Simulation summary

## amorphous indium gallium zinc oxide with an atomic ratio of In:Ga:Zn = 1:3:2, O atom (bonded to 1 In and 2 Zn; 3.12 Å from the defect) at an O vacancy with one H 2.2 Å away (charge -1; as H on metal; the missing O was bonded to 3 Ga; the metals nearest to the vacant site are Ga at 1.6 Å, Ga at 1.6 Å, Ga at 2.5 Å, Ga at 3.2 Å and Ga at 3.3 Å)
r2SCAN results
remark: not checked against measurements; a learned potential made the glass; metals trap two of the electrons, and in HSE06 such forms are almost never as stable as charge +1; without the cell's charged background, about 0.2 eV higher per unit of positive charge; with the core hole its sign may differ
O 1s binding energy shift in the initial-state approximation, relative to the O mean in the pristine film: -0.56 eV
initial-state ΔBE(O 1s) vs. the same atom without the defect: -0.32 eV

## amorphous Ga-Zn oxide (Ga:Zn = 1:5), O atom (bonded to 1 Ga and 2 Zn; 3.39 Å from the defect) at an O vacancy holding one H (charge -1; as H on metal; the missing O was bonded to 2 Ga and 1 Zn; nearest metals Ga at 1.4 Å, Ga at 1.6 Å, Zn at 1.7 Å, Zn at 3.2 Å and Zn at 3.3 Å)
r2SCAN results
remark: not checked against measurements; a learned potential made the glass; it may ionize in a larger cell; metals trap two of the electrons, and in HSE06 such forms are almost never as stable as charge +1; without the cell's charged background, about 0.2 eV higher per unit of positive charge; with the core hole its sign may differ
O 1s binding energy shift in the initial-state approximation, relative to the O mean in the pristine film: -0.50 eV
initial-state ΔBE(O 1s) vs. the same atom without the defect: -0.01 eV

## amorphous In-Ga-Zn oxide (In:Ga:Zn = 2:3:1), O atom (neighbours Ga at 1.94 Å (which has 5 O), In at 2.12 Å (6 O), Ga at 2.14 Å (5 O), In at 2.25 Å (5 O); 3.74 Å from the defect) at an O vacancy holding one H (charge +1; as H on metal; the missing O was bonded to 1 In and 2 Ga; nearest metals Ga at 1.8 Å, In at 2.2 Å, Ga at 2.5 Å, Ga at 3.4 Å and Ga at 3.8 Å)
r2SCAN results
remark: not checked against measurements; a learned potential made the glass; without the cell's charged background, about 0.2 eV higher per unit of positive charge; with the core hole its sign may differ
O 1s binding energy shift in the initial-state approximation, relative to the O mean in the pristine film: -0.09 eV
initial-state ΔBE(O 1s) vs. the same atom without the defect: -0.54 eV

## amorphous indium gallium zinc oxide with an atomic ratio of In:Ga:Zn = 1:3:6, O atom (neighbours Ga at 1.92 Å (which has 4 O), Ga at 2.00 Å (4 O), Zn at 2.06 Å (4 O), Zn at 2.26 Å (4 O); 2.39 Å from the defect) at an O vacancy (charge +2; the missing O was bonded to 1 Ga and 3 Zn; nearest metals Ga at 2.0 Å, Zn at 2.1 Å, Zn at 2.7 Å, Zn at 2.8 Å and Ga at 3.4 Å)
r2SCAN results
remark: not checked against measurements; a learned potential made the glass; without the cell's charged background, about 0.2 eV higher per unit of positive charge; with the core hole its sign may differ
O 1s binding energy shift in the initial-state approximation, relative to the O mean in the pristine film: 1.29 eV
initial-state ΔBE(O 1s) vs. the same atom without the defect: 1.26 eV

## amorphous In-Zn-O with In:Zn = 1:1, O atom (bonded to 2 In and 2 Zn; to 1 In and 3 Zn without the defect; 1.90 Å from the defect) at an O vacancy with one H 3.6 Å away (charge -1; as H on metal; the missing O was bonded to 1 In and 3 Zn; the metals nearest to the vacant site are In at 2.0 Å, Zn at 2.1 Å, In at 2.4 Å, In at 2.6 Å and Zn at 3.1 Å)
r2SCAN results
remark: not checked against measurements; a learned potential made the glass; it may ionize in a larger cell; metals trap two of the electrons, and in HSE06 such forms are almost never as stable as charge +1; without the cell's charged background, about 0.2 eV higher per unit of positive charge; with the core hole its sign may differ
O 1s binding energy shift in the initial-state approximation, relative to the O mean in the pristine film: 0.02 eV
initial-state ΔBE(O 1s) vs. the same atom without the defect: -0.32 eV

## amorphous In-Ga-O with In:Ga = 1:5, O atom (bonded to 1 In and 2 Ga; 3.30 Å from the defect) at interstitial H (charge -1; as a hydroxyl; nearest metals Ga at 2.6 Å, Ga at 2.6 Å, Ga at 2.8 Å, Ga at 2.8 Å and In at 3.0 Å)
r2SCAN results
remark: not checked against measurements; a learned potential made the glass; the structure isn't a minimum in HSE06; metals trap two of the electrons, and in HSE06 such forms are almost never as stable as charge +1; includes a lasting rearrangement of the glass; without the cell's charged background, about 0.2 eV higher per unit of positive charge; with the core hole its sign may differ
O 1s binding energy shift in the initial-state approximation, relative to the O mean in the pristine film: 0.36 eV
initial-state ΔBE(O 1s) vs. the same atom without the defect: 0.09 eV

## amorphous In-Ga-Zn oxide (In:Ga:Zn = 1:4:1), O atom (bonded to 2 In and 2 Ga; 2.75 Å from the defect) at an O vacancy (charge 0; the missing O was bonded to 1 In and 3 Ga; nearest metals Ga at 1.5 Å, Ga at 2.0 Å, Ga at 2.4 Å, In at 2.5 Å and Ga at 3.2 Å)
r2SCAN results
remark: not checked against measurements; a learned potential made the glass; with the core hole its sign may differ
O 1s binding energy shift in the initial-state approximation, relative to the O mean in the pristine film: -0.18 eV
initial-state ΔBE(O 1s) vs. the same atom without the defect: 0.19 eV

## amorphous indium gallium zinc oxide with an atomic ratio of In:Ga:Zn = 2:1:3, O atom (bonded to 1 In and 3 Zn; 2.31 Å from the defect) at an O vacancy holding two H (charge +2; as one H on metal and a hydroxyl; the missing O was bonded to 3 In and 1 Zn; nearest metals In at 2.0 Å, Zn at 2.3 Å, In at 2.4 Å, In at 2.8 Å and Zn at 2.8 Å)
r2SCAN results
remark: not checked against measurements; a learned potential made the glass; without the cell's charged background, about 0.2 eV higher per unit of positive charge; with the core hole its sign may differ
O 1s binding energy shift in the initial-state approximation, relative to the O mean in the pristine film: -0.18 eV
initial-state ΔBE(O 1s) vs. the same atom without the defect: 0.57 eV

## amorphous indium gallium zinc oxide with an atomic ratio of In:Ga:Zn = 3:2:1, O atom (bonded to 2 In and 1 Ga; to 3 In and 1 Ga without the defect; 2.51 Å from the defect) at an O vacancy holding one H (charge -1; as H on metal; the missing O was bonded to 1 In, 1 Ga and 1 Zn; nearest metals In at 1.9 Å, Ga at 2.0 Å, Zn at 2.4 Å, In at 2.5 Å and Ga at 3.0 Å)
r2SCAN results
remark: not checked against measurements; a learned potential made the glass; it may ionize in a larger cell; metals trap two of the electrons, and in HSE06 such forms are almost never as stable as charge +1; includes a lasting rearrangement of the glass; without the cell's charged background, about 0.2 eV higher per unit of positive charge; with the core hole its sign may differ
O 1s binding energy shift in the initial-state approximation, relative to the O mean in the pristine film: 0.23 eV
initial-state ΔBE(O 1s) vs. the same atom without the defect: -0.32 eV

## amorphous InGaZnO4 generated with a cooling rate of 3 K/ps, O atom (bonded to 1 In and 2 Ga; 2.98 Å from the defect) at an O vacancy with one H 3.7 Å away (charge -1; as H on metal; the missing O was bonded to 1 In, 1 Ga and 2 Zn; the metals nearest to the vacant site are Ga at 1.2 Å, Ga at 1.7 Å, Ga at 2.8 Å, Zn at 3.0 Å and In at 3.3 Å)
r2SCAN results
remark: not checked against measurements; a learned potential made the glass; it may ionize in a larger cell; metals trap two of the electrons, and in HSE06 such forms are almost never as stable as charge +1; without the cell's charged background, about 0.2 eV higher per unit of positive charge; with the core hole its sign may differ
O 1s binding energy shift in the initial-state approximation, relative to the O mean in the pristine film: 0.20 eV
initial-state ΔBE(O 1s) vs. the same atom without the defect: -0.02 eV

## amorphous In-Zn oxide (In:Zn = 2:1), O atom (bonded to 4 In; to 3 In without the defect; 3.56 Å from the defect) at interstitial H (charge +1; as a hydroxyl; nearest metals In at 2.6 Å, In at 2.7 Å, In at 2.8 Å, In at 2.9 Å and In at 3.0 Å)
r2SCAN results
remark: not checked against measurements; a learned potential made the glass; without the cell's charged background, about 0.2 eV higher per unit of positive charge; with the core hole its sign may differ
O 1s binding energy shift in the initial-state approximation, relative to the O mean in the pristine film: 0.07 eV
initial-state ΔBE(O 1s) vs. the same atom without the defect: 0.28 eV

## amorphous In-Ga-Zn oxide (In:Ga:Zn = 4:1:1), O atom (bonded to 3 In; 2.58 Å from the defect) at interstitial H (charge -1; as H on metal; nearest metals In at 1.9 Å, In at 2.0 Å, In at 2.7 Å, In at 2.9 Å and In at 3.5 Å)
r2SCAN results
remark: not checked against measurements; a learned potential made the glass; usually not the lowest form at this charge; without the cell's charged background, about 0.2 eV higher per unit of positive charge; with the core hole its sign may differ
O 1s binding energy shift in the initial-state approximation, relative to the O mean in the pristine film: 0.17 eV
initial-state ΔBE(O 1s) vs. the same atom without the defect: -0.01 eV

## amorphous In-Ga-O with In:Ga = 3:1, O atom (bonded to 1 In and 2 Ga; 2.92 Å from the defect) at interstitial H (charge +1; as a hydroxyl; nearest metals In at 2.5 Å, In at 2.7 Å, In at 2.9 Å, In at 3.2 Å and In at 3.3 Å)
r2SCAN results
remark: not checked against measurements; a learned potential made the glass; without the cell's charged background, about 0.2 eV higher per unit of positive charge; with the core hole its sign may differ
O 1s binding energy shift in the initial-state approximation, relative to the O mean in the pristine film: 0.54 eV
initial-state ΔBE(O 1s) vs. the same atom without the defect: -0.06 eV

## amorphous Ga-Zn-O with Ga:Zn = 1:2, O atom (bonded to 1 Ga and 3 Zn; 3.30 Å from the defect) at an O vacancy holding one H (charge +1; as H on metal; the missing O was bonded to 2 Ga and 1 Zn; nearest metals Zn at 1.9 Å, Ga at 2.0 Å, Ga at 2.4 Å, Zn at 3.2 Å and Ga at 3.3 Å)
r2SCAN results
remark: not checked against measurements; a learned potential made the glass; without the cell's charged background, about 0.2 eV higher per unit of positive charge; with the core hole its sign may differ
O 1s binding energy shift in the initial-state approximation, relative to the O mean in the pristine film: 0.61 eV
initial-state ΔBE(O 1s) vs. the same atom without the defect: -0.06 eV

## amorphous Ga-Zn-O with Ga:Zn = 5:1, O atom (bonded to 3 Ga; 3.84 Å from the defect) at an O vacancy (charge +2; the missing O was bonded to 3 Ga; nearest metals Ga at 2.0 Å, Ga at 2.1 Å, Ga at 2.7 Å, Ga at 2.9 Å and Ga at 3.3 Å)
r2SCAN results
remark: not checked against measurements; a learned potential made the glass; includes a lasting rearrangement of the glass; without the cell's charged background, about 0.2 eV higher per unit of positive charge; with the core hole its sign may differ
O 1s binding energy shift in the initial-state approximation, relative to the O mean in the pristine film: -0.15 eV
initial-state ΔBE(O 1s) vs. the same atom without the defect: -0.08 eV

## amorphous In-Zn oxide (In:Zn = 5:1), O atom (bonded to 4 In; 3.18 Å from the defect) at an O vacancy holding one H (charge +1; as H on metal; the missing O was bonded to 3 In; nearest metals In at 1.9 Å, In at 2.0 Å, In at 2.1 Å, In at 3.6 Å and In at 3.7 Å)
r2SCAN results
remark: not checked against measurements; a learned potential made the glass; without the cell's charged background, about 0.2 eV higher per unit of positive charge; with the core hole its sign may differ
O 1s binding energy shift in the initial-state approximation, relative to the O mean in the pristine film: 0.42 eV
initial-state ΔBE(O 1s) vs. the same atom without the defect: -0.05 eV